Relaxed structures from a DFT study of NH2 adsorbed on bare amorphous Al2O3

They can include metastable forms and reference structures, such as a clean host or a free molecule. Learned potentials proposed many of the starting structures, and made any amorphous part.

A slab (Al36H8NO57, net moment 1 μB), relaxed in r2SCAN+rVV10 with the first 52 atoms held:
102
Lattice="10.3634 0 0 -0.0736 10.699 0 0 0 27" pbc="T T F"
H 0.559 4.656 5
H 9.607 0.713 5.199
H 5.632 10.403 5.731
O 0.467 5.129 5.829
O 9.748 10.666 5.761
H 9.216 6.821 6.071
O 5.081 10.394 6.52
H 5.85 3.325 6.611
H 1.074 0.032 6.696
O 8.667 6.339 6.703
O 9.895 2.857 6.856
O 7.309 9.059 6.923
O 7.394 1.112 7.008
O 5.21 2.731 7.013
O 2.407 3.369 7.13
Al 9.449 4.684 7.081
Al 1.776 5.05 7.104
O 2.843 6.349 7.106
Al 8.641 10.293 7.097
O 1.708 0.529 7.281
Al 1.059 2.227 7.485
Al 5.694 1.061 7.626
O 7.882 4.029 7.639
O 9.609 8.793 7.656
Al 8.473 2.212 7.85
Al 5.698 9.097 7.78
Al 8.071 7.673 7.858
O 3.776 9.044 8.201
Al 3.864 3.176 8.336
O 0.419 4.942 8.326
O 9.387 0.712 8.424
Al 3.141 7.388 8.432
O 4.031 1.361 8.509
O 6.329 7.542 8.528
Al 2.936 10.63 8.5
O 5.972 10.427 8.972
Al 6.879 4.149 9.114
O 0.801 2.328 9.245
O 5.134 4.168 9.174
Al 10.305 8.272 9.16
O 1.593 7.613 9.329
O 9.011 7.104 9.36
O 7.605 2.534 9.503
O 2.728 4.054 9.619
Al 0.226 0.58 9.739
O 4.096 6.629 9.674
Al 0.954 4.024 9.782
O 1.936 10.629 9.955
O 7.274 5.504 10.122
Al 5.875 6.843 10.183
O 9.971 9.604 10.252
Al 4.009 4.947 10.604
Al 5.886 10.113 10.678
Al 8.949 6.036 10.777
Al 8.095 1.833 10.997
O 10.149 4.616 10.999
Al 1.826 7.174 11.054
O 6.289 8.395 11.145
O 9.776 1.372 11.178
O 7.246 0.374 11.48
O 0.097 7.34 11.494
O 4.395 10.537 11.545
O 2.459 5.628 11.621
O 5.21 5.949 11.648
O 4.571 3.48 11.699
Al 2.521 10.353 11.697
O 2.531 8.513 11.939
Al 10.09 9.018 11.931
O 2.34 1.491 12.22
O 7.582 2.808 12.414
Al 0.591 1.376 12.522
O 8.524 5.813 12.499
O 0.761 10.316 12.554
Al 3.493 2.63 12.828
Al 5.918 3.266 12.846
Al 6.901 8.344 12.821
O 8.538 9.058 12.782
Al 9.903 4.648 12.881
Al 7.787 10.63 13.142
O -0.005 2.884 13.194
Al 4.844 0.042 13.324
Al 2.39 5.386 13.391
Al 5.118 6.059 13.367
O 4.999 1.805 13.513
O 6.27 9.859 13.594
O 0.712 5.581 13.808
Al 2.677 8.371 13.764
Al 8.724 2.639 13.871
O 2.969 3.87 13.861
O 6.084 4.651 13.921
O 3.531 6.707 13.9
O 6.454 7.077 13.858
O 3.412 9.926 13.943
Al 7.709 5.71 14.118
O 8.661 0.979 14.187
O 8.7 4.24 14.453
O 1.172 8.139 14.541
Al 0.118 6.865 14.91
O 8.755 6.84 15.057
N 0.124 6.059 16.616
H 10.25 5.072 16.659
H 10.142 6.516 17.452

A slab (Al36H8NO57, net moment 1 μB), relaxed in r2SCAN+rVV10 with the first 52 atoms held:
102
Lattice="10.3634 0 0 -0.0736 10.699 0 0 0 27" pbc="T T F"
H 0.559 4.656 5
H 9.607 0.713 5.199
H 5.632 10.403 5.731
O 0.467 5.129 5.829
O 9.748 10.666 5.761
H 9.216 6.821 6.071
O 5.081 10.394 6.52
H 5.85 3.325 6.611
H 1.074 0.032 6.696
O 8.667 6.339 6.703
O 9.895 2.857 6.856
O 7.309 9.059 6.923
O 7.394 1.112 7.008
O 5.21 2.731 7.013
O 2.407 3.369 7.13
Al 9.449 4.684 7.081
Al 1.776 5.05 7.104
O 2.843 6.349 7.106
Al 8.641 10.293 7.097
O 1.708 0.529 7.281
Al 1.059 2.227 7.485
Al 5.694 1.061 7.626
O 7.882 4.029 7.639
O 9.609 8.793 7.656
Al 8.473 2.212 7.85
Al 5.698 9.097 7.78
Al 8.071 7.673 7.858
O 3.776 9.044 8.201
Al 3.864 3.176 8.336
O 0.419 4.942 8.326
O 9.387 0.712 8.424
Al 3.141 7.388 8.432
O 4.031 1.361 8.509
O 6.329 7.542 8.528
Al 2.936 10.63 8.5
O 5.972 10.427 8.972
Al 6.879 4.149 9.114
O 0.801 2.328 9.245
O 5.134 4.168 9.174
Al 10.305 8.272 9.16
O 1.593 7.613 9.329
O 9.011 7.104 9.36
O 7.605 2.534 9.503
O 2.728 4.054 9.619
Al 0.226 0.58 9.739
O 4.096 6.629 9.674
Al 0.954 4.024 9.782
O 1.936 10.629 9.955
O 7.274 5.504 10.122
Al 5.875 6.843 10.183
O 9.971 9.604 10.252
Al 4.009 4.947 10.604
Al 5.9 10.116 10.681
Al 8.946 6.005 10.767
Al 8.11 1.873 11.041
O 10.129 4.585 10.989
Al 1.905 7.199 11.047
O 9.799 1.364 11.185
O 6.254 8.39 11.177
O 7.324 0.328 11.388
O 0.188 7.322 11.518
O 4.41 3.437 11.616
O 2.475 5.629 11.591
O 5.214 5.867 11.649
O 4.427 10.563 11.608
Al 2.514 10.351 11.678
O 2.672 8.504 11.946
Al 10.131 8.976 11.884
O 2.312 1.396 12.376
O 8.575 5.85 12.493
O 0.839 10.196 12.511
O 7.63 2.599 12.611
Al 0.46 1.238 12.692
O 8.591 8.976 12.719
Al 3.539 2.508 12.839
Al 6.933 8.355 12.84
Al 9.909 4.576 12.887
Al 7.986 10.625 12.991
O 0.117 2.897 13.252
Al 2.446 5.39 13.341
Al 5.179 5.959 13.379
Al 4.851 10.663 13.384
O 4.965 1.734 13.632
O 6.457 9.956 13.612
O 3.256 3.936 13.746
O 9.287 0.809 13.817
Al 6.293 2.933 13.775
O 0.774 5.544 13.787
O 6.475 7.058 13.828
Al 2.806 8.315 13.776
O 3.596 6.653 13.894
Al 8.878 2.54 14.094
O 6.147 4.646 14.084
Al 7.8 5.752 14.143
O 3.645 9.758 14.138
O 8.802 4.269 14.371
O 1.273 8.107 14.533
Al 0.057 6.96 14.566
O 8.836 6.84 15.082
N 7.334 2.253 15.246
H 7.12 1.323 15.59
H 7.315 2.875 16.046
